First-principles data

ethanethiol adsorbed on clean Au(111), adsorbed as the whole molecule, 0.86 per square nanometre | r2SCAN+rVV10 (remark: the real surface's reconstruction is left out) | shortest bond length between an S atom of the adsorbate and an Au atom of the surface: 2.55 angstrom | largest S-C bond length change upon adsorption: 0.011 angstrom